Simulation summary

DFT-r2SCAN gives the recoil ejection of F from the surface of reconstructed a-HfO2 surface with F (outermost F atom with 1 F-Hf bond to the surface, recoil along the outward surface normal, 1.19 nm² cell, 0 K) (remark: not checked against measurements; a learned potential made the glass) an unrelaxed removal energy of neutral F (all atoms fixed) of 7.32 eV.
PBEsol on r2SCAN geometries gives the recoil ejection of Br from the surface of surface obtained by adding 5.6 Br atoms per nm² to bare Cu(110) (primary knock-on atom Br in the topmost position, 2 Br–Cu bonds to the slab, directed along the normal toward vacuum, 0.72 nm² cell, 0 K) (remark: the same calculation in r2SCAN missed its lab check on differences between elements' cohesive energies) an unrelaxed removal energy of neutral Br (all atoms fixed) of 3.48 eV.